compound & space group & system & theory & result \\
\hline
rhombohedral sodium tin bromide & R3c & - & r2SCAN+rVV10 & mean atomic volume 32.4 Å^3/atom \\
trigonal ordered Na0.5Li0.5HgAs & P-3m1 & temperature: 300 & r2SCAN meta-GGA & S (undoped, 300 K, both scattering models in agreement) -31 μV K⁻¹ \\